Compound & System & Method & Remark & Result \\
\hline
unfunctionalized NiAl(110) & ordered monolayer of the thiol C11H24S (R-SH → RS* + ½ H2, R = undecyl), coverage 4.33 molecules nm⁻², 1 per surface cell & BEEF-vdW on rev-vdW-DF2 geometries & this kind of calculation missed its lab check; such changes were mostly too negative & change in work function on coating -1.14 eV \\
clean platinum (111) surface & ordered monolayer of the phosphonic acid C7H9O3P (R-PO(OH)2 → RPO3H* + ½ H2, R = benzyl), coverage 4.28 molecules nm⁻², 2 per surface cell & BEEF-vdW on rev-vdW-DF2 geometries & this kind of calculation missed its lab check; such changes were mostly too negative & change in work function on coating -1.65 eV \\
clean copper (110) surface & ordered monolayer of the thiol C6H6S (R-SH → RS* + ½ H2, R = phenyl), coverage 3.19 molecules nm⁻², 2 per surface cell & rev-vdW-DF2 & this kind of calculation missed its lab check; without the metal adatoms that real thiolates bind; such changes were mostly too negative; a thicker slab binds a little more weakly; a ring has leant over, and binds through its carbons & change in work function on coating -0.57 eV \\
clean gold (111) surface & ordered monolayer of the sulfonic acid C12H26O3S (R-SO3H → RSO3* + ½ H2, R = dodecyl), coverage 3.43 molecules nm⁻², 1 per surface cell & r2SCAN+rVV10 on rev-vdW-DF2 geometries & this kind of calculation missed its lab check; such changes were mostly too negative; without the herringbone reconstruction & change in work function on coating 0.84 eV \\
adsorbate-free α-Al2O3(0001) & ordered monolayer of the thiol C7H8S (R-SH → RS* + H*, R = benzyl, H* on a surface anion), coverage 3.41 molecules nm⁻², 2 per surface cell & optB88-vdW on rev-vdW-DF2 geometries & this kind of calculation missed its lab check; such changes were mostly too negative & change in work function on coating (the step in the vacuum level, with no band bending) -0.09 eV \\
clean rhodium (111) surface & ordered monolayer of the amine C18H39N (R-NH2 → RNH2*, R = octadecyl), coverage 4.6 molecules nm⁻², 2 per surface cell & r2SCAN+rVV10 on rev-vdW-DF2 geometries & this kind of calculation missed its lab check; such changes were mostly too negative & change in work function on coating -3.16 eV \\
clean aluminum (111) surface & ordered monolayer of the alcohol C12H26O (R-OH → RO* + ½ H2, R = dodecyl), coverage 3.63 molecules nm⁻², 1 per surface cell & BEEF-vdW on rev-vdW-DF2 geometries & this kind of calculation missed its lab check; such changes were mostly too negative; a thicker slab binds a little more weakly & change in work function on coating -1.33 eV \\
bare rutile TiO2(110) & ordered monolayer of the thiol C6HF5S (R-SH → RS* + H*, R = pentafluorophenyl, H* on a surface anion), coverage 3.49 molecules nm⁻², 2 per surface cell & BEEF-vdW on rev-vdW-DF2 geometries & this kind of calculation missed its lab check; sensitive to the slab's thickness; such changes were mostly too negative; not every molecule is bonded to the surface; protons moved, so the layer isn't quite the equation's product & change in work function on coating (the step in the vacuum level, with no band bending) 0.78 eV \\
bare CoSi2(111), ending in a Si-Co-Si trilayer & ordered monolayer of the phosphonic acid C12H27O3P (R-PO(OH)2 → RPO3H* + ½ H2, R = dodecyl), 4.1 molecules per nm², 2 per cell & optB88-vdW on rev-vdW-DF2 geometries & this kind of calculation missed its lab check; such changes were mostly too negative; noisy by about 0.05 eV; a proton has passed between the heads, so the equation gives their average form; includes a rearrangement of the surface & change in work function on coating -3.07 eV \\
unfunctionalized ZrN(100) & ordered monolayer of the carboxylic acid C11H5F17O2 (R-COOH → RCOO* + ½ H2, R = 1H,1H,2H,2H-perfluorodecyl), coverage 3.18 molecules nm⁻², 2 per surface cell & optB88-vdW on rev-vdW-DF2 geometries & this kind of calculation missed its lab check; such changes were mostly too negative; noisy by about 0.05 eV & change in work function on coating 1.19 eV \\
bare rutile SnO2(110) & ordered monolayer of the phosphonic acid C6H6F9O3P (R-PO(OH)2 → RPO3H* + H*, R = 1H,1H,2H,2H-perfluorohexyl, H* on a surface anion), coverage 1.86 molecules nm⁻², 2 per surface cell & rev-vdW-DF2 & this kind of calculation missed its lab check; sensitive to the slab's thickness; such changes were mostly too negative; protons moved, so the layer isn't quite the equation's product & change in work function on coating (the step in the vacuum level, with no band bending) -0.06 eV \\
clean tantalum (110) surface & ordered monolayer of the carboxylic acid C8H8O2 (R-COOH → RCOO* + ½ H2, R = benzyl), coverage 4.35 molecules nm⁻², 2 per surface cell & optB88-vdW on rev-vdW-DF2 geometries & this kind of calculation missed its lab check; such changes were mostly too negative; noisy by about 0.05 eV; a carboxylate has bent over, and binds through its carbon too & change in work function on coating -1.32 eV \\
unfunctionalized GaN(10-10) & ordered monolayer of the thiol C11H22S (R-SH → RS* + H*, R = undec-10-enyl, H* on a surface anion), coverage 3.04 molecules nm⁻², 1 per surface cell & BEEF-vdW on rev-vdW-DF2 geometries & this kind of calculation missed its lab check; such changes were mostly too negative & change in work function on coating (the step in the vacuum level, with no band bending) 0.10 eV \\
Si(111), with one H on each top Si atom & ordered monolayer of the alkene C8H7F9 (Si-H* + R-CH=CH2 → Si-CH2CH2R*, R = 1H,1H,2H,2H-perfluorohexyl), 2.23 molecules per nm², 2 per cell & r2SCAN+rVV10 on rev-vdW-DF2 geometries & this kind of calculation missed its lab check; such changes were mostly too negative & change in work function on coating (the step in the vacuum level, with no band bending) -0.15 eV \\
unfunctionalized RuAl(110) & ordered monolayer of the phosphonic acid C6H7O3P (R-PO(OH)2 → RPO3* + H2, R = phenyl), coverage 3.99 molecules nm⁻², 2 per surface cell & BEEF-vdW on rev-vdW-DF2 geometries & this kind of calculation missed its lab check; r2SCAN+rVV10's magnetism here may be an artefact; such changes were mostly too negative & change in work function on coating -1.25 eV \\
clean wurtzite ZnO(10-10) slab & ordered monolayer of the phosphonic acid C6H2F5O3P (R-PO(OH)2 → RPO3H* + H*, R = pentafluorophenyl, H* on a surface anion), coverage 2.98 molecules nm⁻², 1 per surface cell & BEEF-vdW on rev-vdW-DF2 geometries & this kind of calculation missed its lab check; such changes were mostly too negative & change in work function on coating (the step in the vacuum level, with no band bending) 1.06 eV \\